According to r²SCAN+rVV10, RbCeCoSe3 (Cmcm) has a net magnetization of 0.00 μB/atom.
At the r²SCAN+rVV10 level, Cs2SnI2Br4 (I4/mmm) shows an electron density-of-states effective mass of 0.32 mₑ, an effective density of states in the conduction band at 300 K of 4.6e+18 per cm³, a splitting between the lowest and second-lowest conduction bands of 3.94 eV, a mh* of 1.2 mₑ, a mh* (DOS) of 3.2 mₑ and a NV (300 K) of 1.4e+20 per cm³.
At the r2SCAN level, TaNbMn2 (P4/mmm) shows a volume-normalised absorption cross-section of a small spherical particle in water over 400–700 nm of 6.9 μm²/μm³ and a volume-normalised absorption cross-section of a small spherical particle in water over 700–1350 nm of 2.0 μm²/μm³.
According to r2SCAN, Ag4Ga2Al3 (P3m1) has an Im ε_inter at ħω = 0.5 eV of 118, an Im ε_inter at ħω = 0.75 eV of 115, an Im ε_inter at ħω = 1 eV of 73, an Im ε_inter at ħω = 1.25 eV of 45, an Im ε_inter at ħω = 1.5 eV of 35 and an Im ε_inter at ħω = 2 eV of 19.